First-principles data

formula	symmetry	system	method	remark	result
TiSnS4	P-3m1	+1.6% biaxial strain in the (0001) plane, other dimensions held	PBE+D3(BJ)	-	mean distance to the nearest neighbour 2.513 Å; shortest distance from Ti to its first shell of neighbours 2.464 Å; longest distance from Ti to its first shell of neighbours 2.464 Å
Nb2TaP3	Fdd2	applied [010]–[001] shear of +4.5%	r2SCAN	-	mean distance to the nearest neighbour 2.509 Å; shortest distance from P to its first shell of neighbours 2.508 Å; longest distance from P to its first shell of neighbours 2.564 Å
CrB2	P63/mmc	with the lattice vectors of WB2	PBEsol	-	mean distance to the nearest neighbour 1.932 Å; mean distance from the Cr site to its 10 nearest neighbours 2.334 Å
CdMn5S	P4/mmm	with the lattice vectors of Mn5CdSe	PBEsol	-	mean distance to the nearest neighbour 2.451 Å; mean distance from the S site to its 8 nearest neighbours 2.351 Å
Ga4SbP3As2	Cm	with the lattice vectors of Ga4AlP3As2	PBEsol	-	mean distance to the nearest neighbour 2.345 Å; mean distance from the Sb site to its 4 nearest neighbours 2.658 Å
TaScO4	P-4m2	under an applied pressure of 7.5 GPa	LDA	doubtful	mean distance to the nearest neighbour 1.988 Å; shortest distance from Ta to its first shell of neighbours 1.957 Å; longest distance from Ta to its first shell of neighbours 1.957 Å
FeMnBa2O6	P4/mmm	[100] axis strained by -2.4%, remaining dimensions unchanged	PBEsol	-	mean distance to the nearest neighbour 2.086 Å; shortest distance from O to its first shell of neighbours 1.903 Å; longest distance from O to its first shell of neighbours 1.955 Å
Al2InScO6	P-3m1	[11-20] axis strained by +2%, remaining dimensions unchanged	PBEsol	-	mean distance to the nearest neighbour 1.930 Å; shortest distance from Al to its first shell of neighbours 1.863 Å; longest distance from Al to its first shell of neighbours 1.894 Å
In2PBi	R3m	with the lattice vectors of In2PSb	r2SCAN	-	mean distance to the nearest neighbour 2.619 Å; mean distance from the Bi site to its 4 nearest neighbours 2.812 Å
PbInSe	R-3m	with the lattice vectors of InPbTe	rev-vdW-DF2	-	mean distance to the nearest neighbour 2.843 Å; mean distance from the Se site to its 3 nearest neighbours 2.791 Å
InB3N4	C2/m	with the lattice vectors of GaB3N4	r2SCAN+D3(BJ)	-	mean distance to the nearest neighbour 1.557 Å; mean distance from the In site to its 3 nearest neighbours 2.108 Å
21R-SiC	R3m	[0001] axis strained by +4.5%, remaining dimensions unchanged	PBEsol	-	mean distance to the nearest neighbour 1.901 Å; shortest distance from Si to its first shell of neighbours 1.901 Å; longest distance from Si to its first shell of neighbours 1.964 Å
WMoAsP	Pmm2	+4.5% uniaxial strain along [010], other dimensions held	PBE	-	mean distance to the nearest neighbour 2.542 Å; shortest distance from W to its first shell of neighbours 2.493 Å; longest distance from W to its first shell of neighbours 2.640 Å
AgCd	Pm-3m	with the lattice vectors of MgAg	PBEsol	-	mean distance to the nearest neighbour 2.843 Å; mean distance from the Cd site to its 8 nearest neighbours 2.843 Å
NbRbO3	Amm2	with the lattice vectors of KNbO3	PBEsol	-	mean distance to the nearest neighbour 2.084 Å; mean distance from the Rb site to its 12 nearest neighbours 2.832 Å
PdIr3SiGe3	Pm	on the lattice of PdNi3SiGe3	PBEsol	-	mean distance to the nearest neighbour 2.387 Å; mean distance from the Ir site to its 10 nearest neighbours 2.579 Å